Rb2AsBr5 (space group I4mm) by HISS → theoretical energy gap 3.71 eV
tetragonal Hf2PdCu3 (space group P4mm) by MS-B86bl (remark: doubtful: it includes the strain energy of another functional's geometry) → formation energy per atom -0.37 eV per atom